{"compound": "clean TiN(100) surface", "system": "reaction Mo(PhEt)2 → C16H19Mo* + H* (by C-H scission, with the H going to the surface's N; Mo(PhEt)2 = bis(ethylbenzene)molybdenum), lateral cell area 1.16 nm², under 10 Pa of gas", "method": "transition-state theory on r2SCAN+rVV10", "remark": "this method missed its lab check on sticking probabilities; crowded by its periodic images; with estimated vibrations", "log10 of the prefactor of the reaction from the adsorbed state in s⁻¹ at 250 °C": 12.4, "log10 of the surface reaction rate constant relative to the adsorbed state, k in s⁻¹, T = 250 °C": 2.4}
{"compound": "a-Si3N4 with 4.3 NH2/nm² and 4.3 NH/nm²", "system": "C atom (bonded to 3 H and N; C-N 1.45 Å; one of 7 alike) of intact adsorbed Zr(NMe2)4, at a coverage of 0.86/nm²", "method": "HSE06 ΔSCF on r2SCAN+rVV10 geometries", "remark": "its lab check passed, but had no case like this; one small patch, and a learned potential made the glass; the surface is metastable, as it has a lower form; partly dissociated, with a bond stretched by over 18%; a bond of the surface opens", "BE(C 1s) relative to E_vac of the surface prior to adsorption (single-line experimental calibration) [eV]": 290.15}
{"compound": "TS of the silylation MoO2Cl2(g) + SiH4(g) → MoO2(SiH3)Cl(g) + HCl(g)", "system": "on the singlet surface", "method": "ωB97X-D3(BJ)", "imaginary frequency magnitude [cm^-1]": 602, "Mo···H separation in the additional bonding contact between the reactants [Å]": 2.04, "bond order (Mayer) of the additional Mo···H bonding interaction between the reactants": 0.18, "sum of Hirshfeld charges on the atoms of the first reactant [e]": -0.10}
{"compound": "O-site F dopant in amorphous InGaZnO (In/Ga/Zn = 2/1/3)", "system": "average over sites, Fermi energy at the conduction band bottom, with respect to ½F2 and ½O2", "method": "HSE06 (relaxed in HSE06)", "remark": "a learned potential made the glass; not checked against measurements; some of its traps are shallow in r2SCAN, and may ionise in a larger cell", "defect formation energy, q = -1 [eV]": 0.68}
{"compound": "copper", "space_group": "Fm-3m", "system": "H-H pair (interstitial H), 108-atom host supercell, solutes separated by 5.07 Å, no host atom adjacent to both, 6 copper atoms around each hydrogen", "method": "r²SCAN", "excess relaxation volume of the pair over the two separated defects combined [Å^3]": 0.1, "largest displacement among the host lattice atoms [Å]": 0.04, "net Bader charge of hydrogen [e]": -0.28, "nearest H–Cu separation [Å]": 1.82}
{"compound": "the reaction MoF6(g) + 7 SiHCl3(g) → MoSi2(s) + 7/2 SiCl4(g) + 3/2 SiF4(g) + 7 HCl(g)", "method": "optB88-vdW//rev-vdW-DF2", "remark": "this method missed its lab check, putting depositions too far uphill", "electronic energy of reaction [eV]": -1.47, "free energy change of the reaction at 200 °C, 1 bar of each gas [eV]": -3.59, "free energy change of the reaction at 300 °C, 1 bar of each gas [eV]": -4.01, "free energy change of the reaction at 400 °C, 1 bar of each gas [eV]": -4.43}
{"compound": "surface reaction CH3N* → CH2N* + H* on the Si-terminated IrSi(011) surface (axes b < a < c)", "method": "rev-vdW-DF2", "remark": "this method missed its lab check", "barrier height from the adsorbed reactant to the transition state [eV]": 0.45}
{"compound": "AlCl3 adsorbate on the (110) face of fluorinated rutile TiO2, 5.2 terminal F/nm² and 5.2 bridging F/nm²", "system": "0.87 intact molecules per nm²", "method": "r2SCAN+rVV10", "remark": "the gap nearly closes, so it's sensitive to the cell and method; the surface is metastable, as it has a lower form", "E_def(surface) [eV]": 0.43, "energy cost of distorting the adsorbate from its free geometry to its adsorbed geometry [eV]": 0.34, "interaction energy of the deformed adsorbate and surface [eV]": -1.90, "adsorption energy contribution from nonlocal vdW correlation [eV]": -0.32, "change in zero-point energy upon adsorption [eV]": 0.03, "highest harmonic wavenumber of the adsorbate [cm^-1]": 558}
{"compound": "the reaction SiCl(CH3)2* → Si(CH3)2* + Cl* on Ni(111)", "method": "rev-vdW-DF2", "remark": "this method missed its lab check", "barrier height from the adsorbed reactant to the transition state [eV]": 0.03}
{"compound": "amorphous In-Ga-Zn oxide (In:Ga:Zn = 10:1:1)", "system": "In atom (bonded to 5 O; 2.73 Å from the defect) at an O vacancy holding one H (charge +1; as H on metal; the missing O was bonded to 4 In; nearest metals In at 2.0 Å, In at 2.3 Å, In at 2.6 Å, In at 2.7 Å and Ga at 3.4 Å)", "method": "r²SCAN", "remark": "such values missed their lab check, which had only other elements; a learned potential made the glass", "indium-115 quadrupolar coupling C_Q [MHz]": 365, "EFG asymmetry parameter η": 0.08}
{"compound": "interstitially incorporated La in amorphous Ru50Ta50", "system": "optimized from starting points in the largest free-volume pockets, avg. over sites", "method": "PBEsol on r2SCAN geometries", "remark": "the same calculation in r2SCAN missed its lab check; a learned potential made the glass; other atoms move most in some hops; single hops understate the barrier to diffusion", "minimum migration energy for one hop [eV]": 1.87}
{"compound": "perovskite SrTiO3/CaHfO3 (111) superlattice", "system": "3 and 1 cation planes in turn, stress-free, space group R3, pseudocubic axes a ≤ b ≤ c, single domain at 0 K and fixed strain", "method": "DFT-LDA", "remark": "the same calculation in r2SCAN+rVV10 missed its lab check; the cell is polar, so this may be a frozen ferroelectric's response; omits the quantum motion that keeps real SrTiO3 non-polar", "secant permittivity along the layer normal between ±1 MV/cm": 63.5, "polarization induced by 1 MV/cm (normal to the layers, in the stiffer sense) [μC/cm²]": 4.83, "energy density stored at 1 MV/cm (normal to the layers, in the stiffer sense) [J/cm³]": 2.30, "polarization induced by 1 MV/cm (normal to the layers, in the softer sense) [μC/cm²]": 6.25, "energy density stored at 1 MV/cm (normal to the layers, in the softer sense) [J/cm³]": 3.28}